With DD-r2SCAN, we obtain for N on O's site next to a vacancy of In in bixbyite In2O3 [Ia-3] (on the In site with 6 O neighbours at a mean 2.19 Å, net spin 1 μB at charge +3 and 0 μB at charge +2) (remark: it has rearranged away from the named sites; one charge is never the lowest (negative U); the same atoms are lower as another defect; such values missed their lab check) a vertical emission energy for radiative electron capture at charge state +3 of 1.52 eV. Calculations on germanium replacing silicon paired with germanium replacing silicon in beta-Si3N4 [P63/m, hexagonal] (net spin 1 μB at charge -1 and 0 μB at charge -2, in a metastable form at charge -1) with HISS (remark: it has rearranged away from the named sites; one charge is never the lowest (negative U); such values missed their lab check) yield a vertical emission energy for radiative electron capture at charge state -1 of 1.12 eV, a vertical photoionisation energy for electron release from charge state -2 of 4.09 eV, a vertical emission energy for radiative capture of a hole by the defect in charge state -2 of 2.53 eV and a vertical optical transition energy for hole ionization at q = -1 of 5.51 eV. With HSE06, we obtain for fluorine in an interstitial position in α-quartz SiO2 [P3221, trigonal] (net spin 1 μB at charge 0 and 0 μB at charge -1) (remark: such energies were too low in their lab check) a vertical emission energy for radiative electron capture at charge state 0 of 3.74 eV, a vertical photoionisation energy for electron release from charge state -1 of 7.05 eV, a vertical emission energy for radiative capture of a hole by the defect in charge state -1 of 0.77 eV and a vertical optical transition energy for hole ionization at q = 0 of 4.08 eV. Calculations on calcium replacing lanthanum in rhombohedral LaAlO3 (net spin 1 μB at charge 0 and 0 μB at charge -1) with HSE06 (remark: such energies were too low in their lab check) yield a vertical emission energy for radiative electron capture at charge state 0 of 4.07 eV and a vertical optical transition energy for hole ionization at q = 0 of 1.39 eV.